r2SCAN meta-GGA run on Hf2WSi2 in P4/mbm finished: incompressibility = 191 GPa
the study of a defect (r²SCAN, against HSE06's band edges) run on Cu2ZnGeTeS3 in Cm, substitutional Rh on the Cu site finished: defect formation energy (DFE) with E_F at the center of the band gap, under defect-favoring growth conditions = 2.30 eV
r2SCAN meta-GGA run on Hf6In2N in P-3m1, (0001) surface finished: specific surface energy = 1.83 J/m^2
r2SCAN meta-GGA run on Li3Nd3Mo2O12 in Ia-3d finished: density = 5.75 g/cm³, signed distance to the hull of all other phases (positive above) = 9 meV/atom